r²SCAN on HSE06 geometries run on h-BN (P63/mmc), Mg on B's site next to N on B's site, at the measured lattice, charge 0, spin 1/2, about C1 symmetry, nucleus: B with 3 N at 1.44 to 1.47 Å, 2.46 Å from the atom with the most spin (remark: in a test radical the isotropic part was over 25% off the all-electron value) finished: ¹¹B Fermi contact term A_iso = 0.39 MHz, axial part b of the boron-11 hyperfine tensor (where A∥ = a + 2b) = 2.40 MHz